{"formula": "*CH₂C → *CHC + *H on the Co/Si-terminated CoSi₂(110) facet", "xc": "RPBE//rev-vdW-DF2", "remark": "not checked against measurements", "reaction energy (each species adsorbed separately) [eV]": 0.53}
{"formula": "bare Ru(0001)", "case": "reaction Hf(MeCp)2Me(OMe) → C14H19HfO* + H* (by C-H scission; Hf(MeCp)2Me(OMe) = methoxo(methyl)bis(methylcyclopentadienyl)hafnium) at a full inhibitor layer of ethanol (bound by EtOH → C2H5O* + ½ H2; 5.7 per nm²), 1.57 nm² cell", "xc": "optB88-vdW//r2SCAN+rVV10", "remark": "not checked against measurements", "reaction energy (from the separated reactants to the adsorbed products) [eV]": 0.65}
{"formula": "gaseous Ru(CO)4(NCMe)", "case": "name: (acetonitrile)tetracarbonylruthenium", "xc": "ωB97X-D3(BJ)", "Hirshfeld charge on the Ru atom [e]": 0.17, "least positive Hirshfeld charge on one carbonyl ligand [e]": -0.10, "most positive Hirshfeld charge on one carbonyl ligand [e]": -0.05, "Hirshfeld charge on the acetonitrile ligand [e]": 0.19}
{"formula": "amorphous multicomponent oxide with In, Ga and Zn cations in a mole ratio of 10:1:1", "case": "O atom (bonded to 3 In; to 4 In without the defect; 2.24 Å from the defect) at an O vacancy (charge +2; the missing O was bonded to 3 In; nearest metals In at 1.9 Å, In at 2.2 Å, In at 2.6 Å, In at 3.5 Å and In at 3.7 Å)", "xc": "r2SCAN meta-GGA", "remark": "such values missed their lab check; a learned potential made the glass; the structure isn't a minimum in HSE06; includes a lasting rearrangement of the glass; the sign means little, as η is near 1", "quadrupole coupling C_Q of ¹⁷O [MHz]": -4.28, "field-gradient asymmetry η": 0.92}
{"formula": "B2 NiAl", "sg": "Pm3̄m", "case": "substitutional Pt on the Ni site", "xc": "RPBE", "remark": "not checked against measurements", "isotropic principal value of the elastic dipole (positive if it expands the crystal) [eV]": 5.4}
{"formula": "the gas-phase reaction Si(CH3)3(N(CH3)2) + Si(OH)(OSiH3)3 → Si(OH)(CH3)3 + Si(OSiH3)3(N(CH3)2)", "case": "second reactant: a molecular model of a lone silanol; surface modeled: silica", "xc": "PBE0-D3(BJ)//ωB97X-D3(BJ)", "remark": "not checked against measurements; part of the path wasn't followed, so the barrier may be higher", "activation enthalpy at 298 K (from separated reactants, singlet path) [kJ/mol]": 65.5}
{"formula": "reaction Al(acac)(CH3)2* → Al(CH3)2* + acac* on Rh(111)", "case": "acac: acetylacetonate", "xc": "harmonic transition-state theory on optB88-vdW//rev-vdW-DF2", "remark": "the same calculation in rev-vdW-DF2 missed its lab check on barriers; a bond is so stretched that an adsorbate may be little more than its pieces", "log10 of the forward rate constant in s⁻¹ (200 °C)": 3.3, "log10 of the forward rate constant in s⁻¹ (300 °C)": 5.3, "log10 of the forward rate constant in s⁻¹ (400 °C)": 6.7}
{"formula": "first transition state in the aqueous oxidation of the Si-C bond of Si(OSiH3)3-CH3 (a cluster model of a low-k organosilicate) by H2O2", "case": "3 further explicit waters, etchant at 1 mol/L, multistep oxidation; at this point: Si-O forms and 2 H transfers", "xc": "B3LYP-D4/C-PCM", "Si-C distance (bond to the leaving group) [Å]": 1.871, "magnitude of the imaginary frequency [cm-1]": 433, "Si-O distance (forming bond) [Å]": 1.931, "angle between the forming bond and the bond to the leaving group [degrees]": 86}
{"formula": "Pca2_1 ZrO₂ (100) slab in vacuum (6 cation layers)", "case": "polar axis ∥ c, uncapped, 1×2 cell, Zr-site Y doping in the surface cation plane, 2 Y and 1 O vacancy per 51 Å²", "xc": "r2SCAN+rVV10", "remark": "this method missed its lab check; the doped film is only metastable; the doped film is only metastable with the dopants in the middle", "segregation energy from the film's middle (negative if favorable) [eV per Y]": -0.419}
{"formula": "InGaZnO4", "sg": "P2/m", "case": "N on O's site next to a vacancy of O, Ga and Zn ordered in rows, charge 0, spin 1/2, on the O site with 2 Ga and 2 Zn at a mean 1.99 Å and the O site with 2 Ga and 2 Zn at a mean 2.03 Å, about C1 symmetry, nucleus: Zn with 4 O at 1.96 to 2.17 Å, 3.32 Å from the atom with the most spin", "xc": "PBEsol on HSE06 geometries", "remark": "this charge is never the stable one; the isotropic part lacks core polarization", "isotropic ⁶⁷Zn hyperfine coupling a [MHz]": 87.5, "axial ⁶⁷Zn hyperfine coupling b (A∥ = a + 2b) [MHz]": 3.68}
{"formula": "In₂O₃ (amorphous)", "case": "In atom (bonded to 6 O; 2.57 Å from the defect) at interstitial H (charge +1; as a hydroxyl; nearest metals In at 2.5 Å, In at 2.6 Å, In at 2.9 Å, In at 3.1 Å and In at 3.3 Å)", "xc": "LAK on r2SCAN geometries", "remark": "such values missed their lab check, which had only other elements; a learned potential made the glass; the structure isn't a minimum in HSE06", "quadrupole coupling C_Q of ¹¹⁵In [MHz]": -204}
{"formula": "amorphous SiO₂ with 4.1 OH groups per square nanometer", "case": "reaction O-H* + SiMe2(NMe2)2 → O-SiMe2(NMe2)* + HNMe2 (first ligand exchange), lateral cell area of 1.45 nm²", "xc": "rev-vdW-DF2//r2SCAN+rVV10", "remark": "r2SCAN+rVV10 missed its lab check on barriers; a higher saddle may lie on the way; one patch of a glass that a learned potential made; the saddle covers only a later part of the step", "activation barrier (from the start of the path) [eV]": 0.65, "transition-state energy (relative to the separated reactants) [eV]": -0.66}
{"formula": "an isolated pair of neutral He and W atoms", "case": "lowest electronic state found, head-on collision, by centre-of-mass energy", "xc": "scalar-relativistic LDA", "remark": "not checked against measurements; lacks spin-orbit coupling, which matters here", "distance of closest approach (at 1 eV) [Å]": 1.677, "distance of closest approach (at 3 eV) [Å]": 1.385, "distance of closest approach (at 10 eV) [Å]": 1.141, "distance of closest approach (at 30 eV) [Å]": 0.909, "distance of closest approach (at 100 eV) [Å]": 0.663}
{"formula": "wurtzite AlN co-doped with Mg (25% of cation sites) and Ta (12.5% of cation sites)", "case": "(0001) film, equibiaxial strain +1%, one SQS realization (Al₃₀Mg₁₂Ta₆N₄₈), single polarization domain", "xc": "r2SCAN meta-GGA", "remark": "the same calculation in r2SCAN+rVV10 missed its lab check", "piezoelectric constant d33,f of a clamped film (along its normal) [pm/V]": 11.07}
{"formula": "gas-phase ion-pair formation e⁻ + InMe2(GeH3) → InMe(GeH3)⁺ + CH3⁻ + e⁻", "xc": "ωB97M-V//ωB97X-D3(BJ)", "remark": "not checked against measurements", "thermochemical threshold energy at 0 K [eV]": 8.56}
{"formula": "Si₂₂C₂₂O₃₃H₆₆ supercell representing low-k OSG (SiCOH) with one terminal methyl per Si", "case": "one N2 molecule", "xc": "r2SCAN+rVV10", "remark": "not checked against measurements; the glass is a bond-switching model; in some cells what the saddle joins is unconfirmed, or a lower path may be missing, or the top is approximate, as no saddle converged, or the gas only turns or shifts at the saddle, or one of the path's saddles is unconfirmed, so the barrier may be too low", "barrier to permeation (highest point of the easiest path through the glass, relative to the free gas, median over 5 cells) [eV]": 0.20, "barrier to permeation with zero-point energy (highest point of the easiest path through the glass, relative to the free gas, median over 5 cells) [eV]": 0.23, "barrier to diffusion (highest point of the easiest path through the glass, relative to the lowest site, median over 5 cells) [eV]": 0.42, "barrier to diffusion with zero-point energy (highest point of the easiest path through the glass, relative to the lowest site, median over 5 cells) [eV]": 0.43}
{"formula": "substitutional W on the Ta site in amorphous Ru₃₇Ta₃₇N₂₆", "case": "site average", "xc": "r2SCAN meta-GGA", "remark": "not checked against measurements; a learned potential made the glass; only 2 sites gave a value", "substitution energy (against bulk W and bulk Ta) [eV]": 1.43}
{"formula": "Al1 Rh1", "sg": "Pm3̄m", "case": "freestanding (110) thin film (t = 2.95 nm), 14 monolayers", "xc": "r2SCAN meta-GGA", "remark": "not checked against measurements", "excess energy over the bulk crystal (0 K) [eV/atom]": 0.110, "excess energy per nominal surface area (0 K) [J/m²]": 1.96}
{"formula": "gas-phase dissociative electron attachment e⁻ + SiF3(OPh) → SiF3⁻ + OPh", "xc": "r2SCAN-D4//ωB97X-D3(BJ)", "remark": "not checked against measurements", "thermochemical threshold energy at 0 K [eV]": 2.11}
{"formula": "beta-Si3N4", "sg": "P63/m", "case": "C on N's site next to P on Si's site, charge +1, spin 1/2, on the N site with 3 Si at a mean 1.73 Å, about Cs symmetry, nucleus: N with 1 P at 1.66 Å and 2 Si at 1.78 Å, 2.77 Å from the atom with the most spin, mean of 2 alike", "xc": "r2SCAN on HSE06 geometries", "remark": "in a test radical the isotropic part was over 25% off the all-electron value", "isotropic ¹⁴N hyperfine coupling a [MHz]": 3.81, "axial ¹⁴N hyperfine coupling b (A∥ = a + 2b) [MHz]": 1.34}
{"formula": "hydroxylated MgO(111), with 13.1 bridging OH per nm²", "case": "C atom (in C2F3O2; bonded to 3 F and C) of the adsorbed product of the step OH* + CF3COOH → O2CCF3* + H2O, coverage 1.09 per nm²", "xc": "PBEsol ΔSCF on r2SCAN+rVV10 geometries", "remark": "its lab check passed, but had no case like this; the product may have lower forms; less sure, as electrons probably drifted into a level that the hole pulls down", "core-level C 1s binding energy (from the vacuum level of the adsorbate-free surface, calibrated to one measured line) [eV]": 295.75}
{"formula": "an isolated pair of neutral Kr and Pd atoms", "case": "lowest electronic state found, head-on collision, by centre-of-mass energy", "xc": "scalar-relativistic CCSD(T)", "remark": "not checked against measurements", "distance of closest approach (at 1 eV) [Å]": 2.045, "distance of closest approach (at 3 eV) [Å]": 1.876, "distance of closest approach (at 10 eV) [Å]": 1.644, "distance of closest approach (at 30 eV) [Å]": 1.405, "distance of closest approach (at 100 eV) [Å]": 1.135, "distance of closest approach (at 300 eV) [Å]": 0.905}
{"formula": "isolated neutral Li–K diatomic system", "case": "lowest state found, E(AB) − E(A) − E(B)", "xc": "scalar-relativistic LDA", "remark": "not checked against measurements", "interaction energy (2 Å apart) [eV]": 0.805, "interaction energy (2.2 Å apart) [eV]": 0.238, "interaction energy (2.4 Å apart) [eV]": -0.179, "interaction energy (2.6 Å apart) [eV]": -0.474, "interaction energy (2.8 Å apart) [eV]": -0.664}
{"formula": "native oxide of tungsten, modeled as amorphous WO₃ with 4.1 OH per nm²", "case": "reaction O-H* + Ru(PhEt)(Et-chd) → O-Ru(Et-chd)(PhEt·H)* (Ru(PhEt)(Et-chd) = (1-ethyl-1,4-cyclohexadiene)(ethylbenzene)ruthenium), slab cell with a surface area of 1.46 nm²", "xc": "r2SCAN+rVV10", "remark": "this method missed its lab check on barriers; a lower path may exist; one patch of a glass that a learned potential made", "transition-state energy (relative to the separated reactants) [eV]": -0.48, "largest barrier from a minimum on the path itself [eV]": 1.13}